Q: What does DFT-r2SCAN give for Pt2Cu2Zn in I4/mmm?
A: The magnetic moment is 0.00 μB/atom.